KEuHfCrO6 in F-43m, no. 216 by PBE+U => maximum site-projected spin moment 6.569 Bohr magnetons
Pb2SbBr in P3m1, no. 156, under biaxial strain of -0.75% in the (0001) plane by r2SCAN => mean atomic volume 38.5 Å³/atom
La4HfTi3O14 in R-3m, no. 166, biaxially strained by -3.6% in the (0001) plane, cell otherwise fixed by PET-MAD-S 1.6+D3(BJ) (machine-learned potential) => strain-induced change in total energy 49.60 meV per atom, average of the two in-plane principal stresses (tension taken as positive) -18.48 GPa
FeCo3PtNi3 in P-4m2, no. 115 by MACE-MPA-0 (machine-learned potential) => formation energy -0.04 eV/atom